* fluorinated bixbyite Y2O3(111), with 3.1 F per nm², reaction Y(py)* + 3 F* → Y vacancy + YF3(py)(g) (py = pyridine) at a top Y atom (originally bonded to 3 O and 3 F), 1.94 nm² cell: RPBE//r2SCAN+rVV10 (remark: not checked against measurements; a state may be metastable) desorption energy of the volatile etch product 4.88 eV